Computed values

Ni5Pt2Fe (Cmmm), neutral O_i defect, 32-atom cell | PBEsol | density of states within about 0.4 eV of the Fermi energy 1.242 states/eV per atom | spin polarisation near the Fermi level -38.64 % | largest local spin magnetic moment μ_spin 2.900 Bohr magnetons
ordered Ta0.25Nb1.75N (P3m1), neutral Nb_Ta defect, 48-atom cell | r2SCAN | density of states within about 0.4 eV of the Fermi energy 0.422 states/eV per atom